Q: What does r2SCAN+rVV10 give for MgGaAlSe4 (magnesium gallium aluminum selenide) in I-4, tetragonal?
A: The electron effective mass in the ab plane is 0.24 mₑ and the electron effective mass along the c axis is 0.31 mₑ.